Calculated properties

When BiSb3S3Te3 [R3m, #160] is calculated with r2SCAN+D4, the me* is 0.19 mₑ.
When La2AuO4 [I4/mmm, #139] is calculated with GGA-PBEsol, the a-axis length is 4.141 Å, the length of lattice vector c is 12.26 Å, the volumetric mass density is 8.508 g/cm^3 and the average nearest-neighbour interatomic distance is 2.255 Å.